Simulation summary

We ran AM05 on SiGe3O8 (space group P3) (remark: doubtful: it includes the strain energy of another functional's geometry) and found that its enthalpy of mixing ΔH_mix from the P6322 end members SiO2 and GeO2 is 6.276 meV atom⁻¹.